Simulation summary

intermetallic Ta₄Mo₅ (space group No. 164); MACE-MPA-0 (machine-learned potential) (remark: without LO-TO splitting); highest phonon wavenumber at q = 0 (without LO–TO splitting): 222 cm⁻¹
intermetallic Nb₃CuAu₂Zn₆ (space group No. 65), -3.6% [010] uniaxial strain; vdW-DF-cx (remark: doubtful); strain energy per atom: 5.668 meV/atom
Hg₅S₄Te (space group No. 160); GGA-PBEsol (remark: without LO-TO splitting); highest phonon wavenumber at q = 0 (without LO–TO splitting): 277 cm⁻¹
intermetallic CaMn₂Bi₂ (space group No. 11); optB86b-vdW (remark: not the ground state); total magnetic moment per atom: 1.33 Bohr magnetons per atom
intermetallic ZrIn₃ (space group No. 139); DFT-LDA; density of states within about 0.2 eV of the Fermi energy: 0.342 states/eV per atom; avg. Fermi velocity v_F: 6.437 10⁵ m/s
CsIF₆ (space group No. 148); PET-MAD-S 1.6 (machine-learned potential); c44: 4.74 GPa; ν (Hill average): 0.240; longitudinal sound velocity v_l (polycrystalline): 2.477 km s⁻¹; aggregate shear-wave velocity V_S: 1.448 km s⁻¹; Debye temperature (elastic): 179.9 K
intermetallic Mg₃Au₂Ag (space group No. 123); SevenNet-l3i5 (machine-learned potential); lowest zone-center optical phonon frequency (negative if imaginary): 49.01 cm⁻¹
K₂PtF₄Cl₂ (space group No. 139); r²SCAN; CBM effective mass: 0.76 m_e
BaCaIn2Al2Te8 (space group P422), -2% biaxial strain in the (001) plane; HSE; calculated direct gap E_g,dir: 1.672 eV
Sc₂SiS (space group No. 166); r²SCAN; density of states within about 0.2 eV of the Fermi energy: 0.256 states/eV per atom; avg. Fermi velocity v_F: 4.927 10⁵ m/s
silver scandium germanide Ag₂ScGe (space group No. 123); PET-OMat-S (machine-learned potential); Hill shear modulus: 22.08 GPa; Young's modulus (Voigt–Reuss–Hill average): 60.61 GPa; c11: 109.0 GPa; c12: 97.27 GPa; c13: 55.38 GPa; c33: 96.35 GPa
CdTiSeO₆ (space group No. 149); HSE; volume per atom: 11.5 Å3/atom
Nb2Zn (space group P4/nmm); HSE; density of states within about 0.2 eV of the Fermi energy: 0.727 states/eV per atom
lithium silver aluminum telluride LiAgAl₂Te₄ (space group No. 82); r²SCAN; ε(0): 8.5
Ga₂In₂Te₅Se (space group No. 8); rVV10; Hill shear modulus: 10.15 GPa; Young's modulus (Voigt–Reuss–Hill average): 27.35 GPa; ν (Hill average): 0.347
InTe (space group Fm-3m), +3% shear strain between [001] and [110]; MS1; density of states within about 0.2 eV of the Fermi energy: 0.456 states/eV per atom; avg. Fermi velocity v_F: 10.19 10⁵ m/s; strain energy per atom: 1.639 meV/atom; shear stress τ: 0.519 GPa
barium palladium bismuth oxide BaPdBi₂O₆ (space group No. 146); BEEF-vdW; volume per atom: 17.2 Å3/atom
magnesium gallium telluride MgGa₂Te₄ (space group No. 82); rev-vdW-DF2 (remark: doubtful: it includes the strain energy of another functional's geometry); ΔH_f: -0.46 eV per atom
SrLaLiSSe₂ (space group No. 63); GGA-PBEsol; aggregate shear-wave velocity V_S: 2.071 km s⁻¹; Debye temperature (elastic): 235.8 K
GeSbTe3 (space group R3m); HSE03+SOC; density of states within about 0.2 eV of the Fermi energy: 0.657 states/eV per atom
intermetallic Cu₂In₂Sn (space group No. 164), keeping the Rh₂In₂Sn lattice; r²SCAN; c-axis resistivity–mean free path product: 10.78 10⁻¹⁶ Ω m²
HfNbS₂Te₂ (space group No. 156); r2SCAN+rVV10; density of states within about 0.2 eV of the Fermi energy: 0.571 states/eV per atom
Sr₂CoZnO₂Se₂ (space group No. 156), -0.5% [112̄0] uniaxial strain; GGA-PBEsol (remark: not the ground state; doubtful: the k-mesh, or the interpolation on it, may be too coarse; without LO-TO splitting); highest phonon wavenumber at q = 0 (without LO–TO splitting): 618 cm⁻¹
SrAg₂SiS₄ (space group No. 23); r²SCAN; lowest zone-center optical phonon frequency (negative if imaginary): 46.12 cm⁻¹; average electronic part of the relative permittivity: 5.736; n_avg (long-wavelength limit, mean over directions): 2.395